Calculated properties

Q: What does GGA-PBE give for tetragonal CsPbICl₂ in P4/mmm?
A: The polycrystalline transverse sound velocity is 1.435 km/s and the elastic Debye temperature θD is 136.0 K.

Q: What does GGA-PBE give for luzonite-type Al₀.₂₅Ga₀.₇₅As?
A: The polycrystalline transverse sound velocity is 2.933 km/s and the elastic Debye temperature θD is 337.0 K.